First-principles data

## HCOOH adsorbed on Si(110), with one H on each top Si atom, coverage 0.80 per nm², reacted: CH3O2 (with H from the surface, on Si)
HSE06-D3//r²SCAN+rVV10 results
remark: not checked against measurements; other products may be lower
E$_{ads}$ for reactive adsorption from the gas phase (negative if exothermic): -1.10 eV

## O$_3$ adsorbed on the bare (110) facet of Ta, coverage 0.81 per nm², reacted: split into 3 × O (on Ta), 2 O-O bonds opened
rev-vdW-DF2 results
remark: the same calculation in r2SCAN+rVV10 missed its lab check
E$_{ads}$ for reactive adsorption from the gas phase (negative if exothermic): -16.51 eV

## AlMe3 adsorbed on α-cristobalite SiO2(101) with 4.9 Cl per nm², coverage 0.61 per nm², reacted: split into AlC2H6Cl (with Cl from the surface, unbound) and CH3 (on Si), 1 Al-C bond opened
ωB97M-V//r²SCAN+rVV10 results
remark: not checked against measurements; counts from the monomer, though the vapour can be largely dimers; other products may be lower
E$_{ads}$ for reactive adsorption from the gas phase (negative if exothermic): -1.52 eV

## HBr adsorbed on bare bixbyite In2O3(111), coverage 0.56 per nm², reacted: split into Br (on In) and H (on O), 1 Br-H bond opened
rev-vdW-DF2//r²SCAN+rVV10 results
remark: not checked against measurements; other products may be lower
E$_{ads}$ for reactive adsorption from the gas phase (negative if exothermic): -2.66 eV

## adsorbed SiCl$_4$ on a hydroxylated α-Al$_2$O$_3$(0001) slab with 5.1 terminal OH and 5.1 bridging OH per square nanometre, coverage 0.73 per nm², reacted: split into SiOHCl3 (with OH from the surface, unbound) and Cl (on Al), 1 Si-Cl bond opened
rev-vdW-DF2//r²SCAN+rVV10 results
remark: not checked against measurements; other products may be lower
E$_{ads}$ for reactive adsorption from the gas phase (negative if exothermic): -1.21 eV

## AlCl3 on clean monoclinic HfO2(001), coverage 0.95 per nm², reacted: split into AlCl2 (on Hf and O) and Cl (on Hf), 1 Al-Cl bond opened
HSE06-D3//r²SCAN+rVV10 results
remark: not checked against measurements; counts from the monomer, though the vapour can be largely dimers; the surface is metastable, as it has a lower form; other products may be lower
E$_{ads}$ for reactive adsorption from the gas phase (negative if exothermic): -5.31 eV

## SiMe3Cl adsorbed on hydroxylated wurtzite ZnO(0001), with 5.6 bridging OH per nm², coverage 0.92 per nm², reacted: split into SiC3H9 (on O) and Cl (on Zn), 1 Si-Cl bond opened
RPBE-D3//r²SCAN+rVV10 results
remark: not checked against measurements; the slab has an unscreened polarization field; other products may be lower
E$_{ads}$ for reactive adsorption from the gas phase (negative if exothermic): -2.71 eV

## F$_2$ adsorbed on 4H-SiC(0001) with monolayer OH termination of the top Si atoms, coverage 1.02 per nm², reacted: split into F (on Si) and HF (with H from the surface, unbound), 1 F-F bond opened
r²SCAN+rVV10 results
remark: not checked against measurements; an idealized termination; other products may be lower
E$_{ads}$ for reactive adsorption from the gas phase (negative if exothermic): -4.17 eV

## BuSH adsorbed on hydroxylated monoclinic ZrO2(-111), with 4.5 bridging OH per nm², coverage 0.75 per nm², reacted: split into C4H9S (on Zr) and H (on O), 1 S-H bond opened
ωB97M-V//r²SCAN+rVV10 results
remark: not checked against measurements; other products may be lower
E$_{ads}$ for reactive adsorption from the gas phase (negative if exothermic): -1.25 eV

## GaEt3 adsorbed on bare Si0.5Ge0.5(100), with buckled dimers (p(2×2)), coverage 0.82 per nm², reacted: split into GaC4H10 (on Ge) and C2H5 (on Si), 1 Ga-C bond opened
r²SCAN+rVV10 results
remark: this method missed its lab check; one random arrangement of the alloy; other products may be lower
E$_{ads}$ for reactive adsorption from the gas phase (negative if exothermic): -2.90 eV

## dicobalt hexacarbonyl tert-butylacetylene adsorbed on bare AlN(10-10), coverage 0.59 per nm², reacted: 2 of its C on 1 N, 4 of its O on 1 Al, 1 of its Co on 1 Al, rearranged, and in the adsorbate 1 C-C and 1 Co-C bonds formed
rev-vdW-DF2//r²SCAN+rVV10 results
remark: not checked against measurements; other products may be lower
E$_{ads}$ for reactive adsorption from the gas phase (negative if exothermic): -5.67 eV

## SiI$_4$ on the bare RuAl(110) surface, coverage 1.00 per nm², reacted: split into SiI (on Ru) and 3 × I (on Ru), 3 I-Si bonds opened
r²SCAN+rVV10 results
remark: this method missed its lab check; other products may be lower
E$_{ads}$ for reactive adsorption from the gas phase (negative if exothermic): -7.06 eV

## N adatom on clean GaN(10$\bar{1}$0), coverage 1.01 per nm², reacted: N2 (with N from the surface, unbound)
ωB97M-V//r²SCAN+rVV10 results
remark: not checked against measurements; other products may be lower
E$_{ads}$ for reactive adsorption from the gas phase (negative if exothermic): -3.43 eV

## Hf(OtBu)4 adsorbed on TiN(111), with a full layer of O in the places of the next N, and H on one O in three, coverage 0.62 per nm², reacted: HfC16H38O4 (with H2 from the surface, on O)
vdW-DF2 results
remark: not checked against measurements; an idealized termination; other products may be lower
E$_{ads}$ for reactive adsorption from the gas phase (negative if exothermic): -1.70 eV

## hexafluorobutadiene adsorbed on hydroxylated bixbyite Y2O3(111), with 3.1 bridging OH per nm², coverage 0.52 per nm², reacted: split into C4F5 (on O and Y) and F (on Y), 1 C-F bond opened
rev-vdW-DF2//r²SCAN+rVV10 results
remark: not checked against measurements; other products may be lower
E$_{ads}$ for reactive adsorption from the gas phase (negative if exothermic): -3.61 eV

## InCl$_3$ adsorbed on the bare (0001) facet of Co, coverage 1.19 per nm², reacted: split into In (on Co) and 3 × Cl (on Co), 3 In-Cl bonds opened
vdW-DF2 results
remark: the same calculation in r2SCAN+rVV10 missed its lab check; counts from the monomer, though the vapour can be largely dimers; other products may be lower
E$_{ads}$ for reactive adsorption from the gas phase (negative if exothermic): -3.04 eV

## HCl adsorbed on amorphous InGaZnO4 with 6.9 OH per nm², coverage 0.86 per nm², reacted: split into Cl (on In) and H (on O), 1 Cl-H bond opened
RPBE-D3//r²SCAN+rVV10 results
remark: not checked against measurements; one small patch, and a learned potential made the glass; the surface is metastable, as it has a lower form; other products may be lower
E$_{ads}$ for reactive adsorption from the gas phase (negative if exothermic): -1.37 eV

## HCl adsorbed on W(110), with half a layer of O in threefold hollows (2×1), coverage 0.88 per nm², reacted: split into Cl (on W) and H (on W), 1 Cl-H bond opened
vdW-DF2 results
remark: not checked against measurements; other products may be lower
E$_{ads}$ for reactive adsorption from the gas phase (negative if exothermic): -1.45 eV

## HNEt2 adsorbed on hydroxylated anatase TiO2(001), with 4.7 terminal OH per nm², coverage 0.78 per nm², reacted: C4H12N (with H from the surface, unbound)
rev-vdW-DF2//r²SCAN+rVV10 results
remark: not checked against measurements; the real surface's reconstruction is left out; other products may be lower
E$_{ads}$ for reactive adsorption from the gas phase (negative if exothermic): -1.36 eV

## HCl adsorbed on bare cubic TaN(100), distorted, coverage 0.65 per nm², reacted: split into Cl (on Ta) and H (on Ta), 1 Cl-H bond opened
RPBE results
remark: the same calculation in r2SCAN+rVV10 missed its lab check; the thin slab distorts; the surface is metastable, as it has a lower form
E$_{ads}$ for reactive adsorption from the gas phase (negative if exothermic): -2.12 eV

## freestanding monolayer h-BN with adsorbed F$_2$, coverage 0.74 per nm², reacted: split into F (on N) and F (on B), 1 F-F bond opened
r²SCAN+rVV10 results
remark: not checked against measurements; other products may be lower
E$_{ads}$ for reactive adsorption from the gas phase (negative if exothermic): -1.73 eV

## SF6 adsorbed on bare Ti(0001), coverage 0.84 per nm², reacted: split into SF (on Ti) and 5 × F (on Ti), 5 S-F bonds opened
rev-vdW-DF2 results
remark: the same calculation in r2SCAN+rVV10 missed its lab check; the program warned about an electronic state; other products may be lower
E$_{ads}$ for reactive adsorption from the gas phase (negative if exothermic): -20.12 eV

## hexafluoroacetylacetone (enol) adsorbed on β-Si3N4(0001) with 6.0 NH2 and 6.0 NH per nm², coverage 0.67 per nm², reacted: split into C5HO2F6 (unbound) and H (on N), 1 O-H bond opened
r²SCAN+rVV10 results
remark: not checked against measurements; other products may be lower
E$_{ads}$ for reactive adsorption from the gas phase (negative if exothermic): -1.30 eV

## Hf(NMe2)4 adsorbed on Mo(110), with half a layer of O in threefold hollows (2×1), coverage 0.89 per nm², reacted: split into HfC6H18N3 (on Mo and O) and C2H6N (on Mo), 1 Hf-N bond opened
r²SCAN+rVV10 results
remark: not checked against measurements; other products may be lower
E$_{ads}$ for reactive adsorption from the gas phase (negative if exothermic): -3.79 eV